Simulation summary

Q: What does ωB97M-V/C-PCM//B3LYP-D4 give for the aqueous cleavage of the Ge-Ge bond of GeH(OH)2-GeH3 (a cluster model of germanium) by F⁻ (3 further explicit waters, etchant at 1 mol/L, an alternative to the lowest path found, associative path) (remark: this method missed its lab check; ωB97M-V's barriers for Ge and SiGe are far above those from measured etch rates)?
A: The largest free energy barrier at 25 °C measured from the reactants or any preceding minimum is 108.3 kJ/mol.